Computed values

Calculations on the (1 0 0) tetragonal SnNbTa surface [No. 107] (film thickness 7.0 Å) with r2SCAN yield a WF of 3.96 eV.
With r2SCAN, we obtain for the (1 1 0) tetragonal Fe₄RuV₅ surface [No. 123] (film thickness 8.1 Å) (remark: doubtful) a WF of 4.59 eV.
With r2SCAN, we obtain for the (101̄0) rhombohedral HCoO₂ surface [No. 166] (film thickness 5.8 Å) a WF of 5.91 eV.
Calculations on the (1 1 0) cubic ZnPdRhFe surface [No. 216] (film thickness 4.2 Å) with HSE06 yield a WF of 4.53 eV.